According to r2SCAN meta-GGA, a Rh-for-C substitution (Rh_C) in zirconium carbide (ZrC) (Fm-3m) has a net Bader charge of rhodium of -1.48 e, a μ(Rh) of 0 Bohr magnetons, a V_rel of 14.1 Å^3 and a d_min(Rh-Zr) of 2.52 angstrom.